zinc-blende HgSe [F-43m]
functional: DFT (PBE)
unit-cell parameter a: 6.260 angstrom
calculated density: 7.568 g/cm³
average nearest-neighbor distance ⟨dNN⟩: 2.711 angstrom
mean separation ⟨d⟩ between selenium and its 4 closest neighbors: 2.711 angstrom
experiment: a = 6.085 Å (zincblende, 300 K), density = 8.25 g/cm³ (sphalerite)

rhombohedral ordered Mg0.5Hg0.5S [R3m], N_S defect (next to 1 Hg and 3 Mg), under +1.5% of biaxial strain in the (0001) plane ({111} on the underlying cubic axes), 25% N
functional: AM05
total magnetization of the cell: 1 μ_B

chalcopyrite CdGeAs2 (110) [I-42d], 4.2 Å film
functional: revTPSS
ionization energy: 5.37 eV

orthorhombic B2 Si1 V5 [Fmmm], Hf_V defect (3-fold site), 1 in 20
functional: DFT (r2SCAN)
mean density of states in a window of roughly ±0.4 eV centred on EF: 0.441 states/eV per atom

tetragonal Al3 As2 P1 (100) [I-4m2], 6.0 Å film
functional: PBEsol+D3(BJ)
remark: doubtful: it includes the strain energy of another functional's geometry
E_surf: 1.21 J m⁻²

cubic ordered Al0.75In0.25As [P-43m]
functional: GW (G0W0@PBE)
calculated band gap Eg: 1.97 eV

triclinic Cd3 Hg1 Te5 Zn1 [P1]
functional: optB88-vdW
me*: 0.04 m₀

orthorhombic ordered Sc0.5In0.5N [Pmmn]
functional: PET-MAD-S 1.6 (machine-learned potential)
ΔHf: -1.07 eV atom⁻¹

tetragonal Ge1 O8 Si1 Zr2 [P-4m2], V_O⁰ defect (next to 1 Ge and 1 Zr), 24-atom cell, from the pure elements
functional: DFT (PBE)
ΔEf: 3.86 eV

KMn2As2 [I4/mmm]
functional: DFT-LDA
largest atomic spin magnetic moment: 3.424 μ_B

WO2Cl2 [Pmc21], sheet, 1 layer
functional: rev-vdW-DF2
average nearest-neighbor distance ⟨dNN⟩: 1.997 angstrom
thickness t measured between outermost atomic centres: 4.567 angstrom
unit-cell parameter a: 3.872 angstrom
cell length b: 7.665 angstrom

Ga2TeSe [P63mc], neutral Ga vacancy (next to 1 Ga and 3 Se), 72-atom cell, from the pure elements
functional: PBE+D3
remark: doubtful: it includes the strain energy of another functional's geometry
ΔEf: 2.03 eV

trigonal B3 N2 P1 [P3m1]
functional: MS2
remark: doubtful: it includes the strain energy of another functional's geometry
ΔHf: -0.51 eV atom⁻¹

CsCl-type RuSi [Pm-3m], V_Si⁰ defect, 32-atom cell, Si-rich
functional: WC
remark: doubtful: it includes the strain energy of another functional's geometry
ΔEf: 1.61 eV

Ag2CuSn [Pmn21], (100) surface, 6.9 Å film
functional: DFT-LDA
remark: doubtful: it includes the strain energy of another functional's geometry
E_surf: 0.98 J m⁻²

Li2TaNbO6 [R3], Mo substituting for Ta, 1 in 4
functional: AM05
remark: doubtful
total magnetization of the cell: 0.333 μ_B
largest atomic spin magnetic moment: 0.190 μ_B